Computed values

crystal  space group  system  theory  E_strain [meV per atom]  average in-plane stress (tensile positive) [GPa]
hafnium zirconium niobium nitride Hf3ZrNb2N6  P3m1  (0001)-plane biaxial strain: -3%, cell clamped out of plane  PET-MAD-S 1.6 (machine-learned potential)  33.94  -16.85